First-principles data

GeB4O7 (space group Pmn21) | DFT (r2SCAN) | me* 0.91 mₑ
Sc2SbP (space group P63/mmc) | DFT (r2SCAN) | formation enthalpy -1.38 eV/atom
Cd2NpMoO8 (space group Cmmm) | r2SCAN+U | average Cd Bader charge 1.42 e | average Np Bader charge 2.85 e | average Mo Bader charge 2.90 e | average O Bader charge -1.07 e
Pd4Au4In (space group I4/mmm) | DFT (r2SCAN) | average volume per atom 16.6 A^3/atom
Mn3Pd12Sb (space group P4/mmm) | r2SCAN with spin–orbit coupling | magnetocrystalline anisotropy constant -0.17 MJ/m³ | magnetocrystalline anisotropy energy -0.085 meV per magnetic atom | total spin magnetisation (μ₀M_spin) 0.71 T
MgNiPuO6 (space group C2/c) | r2SCAN+U shifted to the HSE06 gap | refractive index n (λ → ∞) 2.44 | ε∞ 5.97 | RI at 589 nm 2.66 | long-wavelength birefringence 0.398 | birefringence Δn at 589 nm 0.506 | E_onset (direct absorption, α = 1/μm) 2.49 eV
ScHfRhGa (space group P4mm) | DFT (r2SCAN) | absorptive part of the interband relative permittivity at 3 eV 13 | absorptive part of the interband relative permittivity at 5 eV 12
Sc4Se3S2 (space group C2/m) | DFT (r2SCAN) | partial DOS of Sc 3d states at EF per eV and Sc atom 0.81 | partial DOS of Se 4p states at EF per eV and Se atom 0.060 | partial DOS of S 3p states at EF per eV and S atom 0.065